DFT results

When a neutral Co-on-Fe antisite (site 4 of 5) in Fe5Co3Pt8 (Pm) (32-atom cell, from the pure elements) is calculated with PBEsol, the formation energy E$_{f}$ is 0.32 eV.
We ran r2SCAN on a neutral Rh-on-Bi antisite defect in BiMgO$_{6}$Rh$_{2}$ (R3, rhombohedral) (40-site supercell, all Δμ = 0 relative to the elemental phases) and found that its formation energy E$_{f}$ is 0.96 eV.
We ran PBEsol on a neutral vacant H site in BiHSrZn (P3m1, trigonal) (36-site supercell, all Δμ = 0 relative to the elemental phases) (remark: doubtful) and found that its formation energy E$_{f}$ is 0.72 eV.
We ran r2SCAN+SOC on a neutral Al vacancy (site 2 of 6) in Al6N4PSb (Cm) (24-atom cell, from the pure elements) (remark: doubtful: it includes the strain energy of another functional's geometry) and found that its formation energy E$_{f}$ is 1.57 eV.